DFT results

r2SCAN gives PuAl2 (Fd-3m) a small-sphere absorption in water over the 400–700 nm range of 13 μm²/μm³ and a small-sphere absorption in water over the 700–1350 nm range of 5.0 μm²/μm³. r2SCAN predicts that Ag5Au (P-62m) has a small-sphere absorption in water over the 400–700 nm range of 46 μm²/μm³ and a small-sphere absorption in water over the 700–1350 nm range of 0.81 μm²/μm³. r2SCAN predicts that Pt5GaP (P4/mmm) has a small-sphere absorption in water over the 400–700 nm range of 10 μm²/μm³ and a small-sphere absorption in water over the 700–1350 nm range of 2.2 μm²/μm³. r2SCAN gives Y2Ni3ZnGa4 (P-4m2) a small-sphere absorption in water over the 400–700 nm range of 24 μm²/μm³ and a small-sphere absorption in water over the 700–1350 nm range of 5.5 μm²/μm³. r2SCAN predicts that LuPdGa2 (Cmcm) has a small-sphere absorption in water over the 400–700 nm range of 17 μm²/μm³ and a small-sphere absorption in water over the 700–1350 nm range of 5.6 μm²/μm³. r2SCAN predicts that PdPtCu2 (P4/mmm) has a small-sphere absorption in water over the 400–700 nm range of 18 μm²/μm³ and a small-sphere absorption in water over the 700–1350 nm range of 4.2 μm²/μm³. r2SCAN predicts that Ta5Rh (C2/m) has a small-sphere absorption in water over the 400–700 nm range of 13 μm²/μm³ and a small-sphere absorption in water over the 700–1350 nm range of 3.5 μm²/μm³. r2SCAN predicts that Ba3Ag4Ga4 (Immm) has a small-sphere absorption in water over the 400–700 nm range of 40 μm²/μm³ and a small-sphere absorption in water over the 700–1350 nm range of 4.8 μm²/μm³. r2SCAN predicts that Sc6GaP2Se3 (C2/m) has a small-sphere absorption in water over the 400–700 nm range of 17 μm²/μm³ and a small-sphere absorption in water over the 700–1350 nm range of 9.3 μm²/μm³. r2SCAN gives Pd6AuZn (C2/m) a small-sphere absorption in water over the 400–700 nm range of 18 μm²/μm³ and a small-sphere absorption in water over the 700–1350 nm range of 3.9 μm²/μm³. r2SCAN predicts that Ti6Sn2Sb (P-62m) has a small-sphere absorption in water over the 400–700 nm range of 17 μm²/μm³ and a small-sphere absorption in water over the 700–1350 nm range of 4.8 μm²/μm³. r2SCAN gives Sc2Cu2Zn15 (R-3m) a small-sphere absorption in water over the 400–700 nm range of 12 μm²/μm³ and a small-sphere absorption in water over the 700–1350 nm range of 5.2 μm²/μm³. r2SCAN gives ScNiIn5 (P4/mmm) a small-sphere absorption in water over the 400–700 nm range of 11 μm²/μm³ and a small-sphere absorption in water over the 700–1350 nm range of 4.3 μm²/μm³. r2SCAN predicts that CaPd2In (P6_3/mmc) has a small-sphere absorption in water over the 400–700 nm range of 32 μm²/μm³ and a small-sphere absorption in water over the 700–1350 nm range of 5.4 μm²/μm³. r2SCAN gives Sr2PtZn (Amm2) a small-sphere absorption in water over the 400–700 nm range of 29 μm²/μm³ and a small-sphere absorption in water over the 700–1350 nm range of 9.2 μm²/μm³. r2SCAN predicts that Ni4Al (I4/m) has a small-sphere absorption in water over the 400–700 nm range of 18 μm²/μm³ and a small-sphere absorption in water over the 700–1350 nm range of 3.9 μm²/μm³. r²SCAN+rVV10 gives Y2PdTe (R3m) a small-sphere absorption in water over the 400–700 nm range of 17 μm²/μm³ and a small-sphere absorption in water over the 700–1350 nm range of 8.0 μm²/μm³. r2SCAN predicts that Ni2Ru2Rh (C2/m) has a small-sphere absorption in water over the 400–700 nm range of 6.6 μm²/μm³ and a small-sphere absorption in water over the 700–1350 nm range of 1.7 μm²/μm³. r2SCAN predicts that Ca2Pd3AgAs4 (P-4m2) has a small-sphere absorption in water over the 400–700 nm range of 28 μm²/μm³ and a small-sphere absorption in water over the 700–1350 nm range of 5.0 μm²/μm³. r2SCAN gives Nb2IrGa3 (P6_3/mmc) a small-sphere absorption in water over the 400–700 nm range of 12 μm²/μm³ and a small-sphere absorption in water over the 700–1350 nm range of 5.0 μm²/μm³. r2SCAN gives La2Ni2Zn (P4/mbm) a small-sphere absorption in water over the 400–700 nm range of 17 μm²/μm³ and a small-sphere absorption in water over the 700–1350 nm range of 4.4 μm²/μm³. r2SCAN predicts that Na2Hf2ZrS6 (C2/m) has a small-sphere absorption in water over the 400–700 nm range of 4.2 μm²/μm³ and a small-sphere absorption in water over the 700–1350 nm range of 20 μm²/μm³. r2SCAN predicts that La5Cu2Au5 (C2/m) has a small-sphere absorption in water over the 400–700 nm range of 29 μm²/μm³ and a small-sphere absorption in water over the 700–1350 nm range of 4.8 μm²/μm³. r²SCAN+rVV10 gives AgMg2GeTe4 (I-42m) a small-sphere absorption in water over the 400–700 nm range of 6.4 μm²/μm³ and a small-sphere absorption in water over the 700–1350 nm range of 3.6 μm²/μm³.